| compound | system | theory | result |
|---|---|---|---|
| gaseous HfF3Cl⁻ | doublet, anion of: chlorotrifluorohafnium | ωB97X-D3(BJ) | center–ligand internuclear distance R(Hf–F) 1.966 Å; Hf–Cl distance 2.470 Å; smallest chlorine–hafnium–fluorine angle 93 deg; largest chlorine–hafnium–fluorine bond angle 154 deg; smallest fluorine–hafnium–fluorine angle 94 deg; maximum bond angle θ(F-Hf-F) 146 deg |
| gaseous HfF(NH3)⁺ | singlet, cation of: amminefluorohafnium | ωB97X-D3(BJ) | Hf–F distance 1.855 Å; Hf–N distance 2.304 Å; F–Hf–N angle 145 deg |